Crystal; Space group; Theory; Bulk modulus B [GPa]
AlGaS2Te; P43; PET-MAD-S 1.6 (machine-learned potential); 32
TiTa2Ge; #63; PBEsol; 182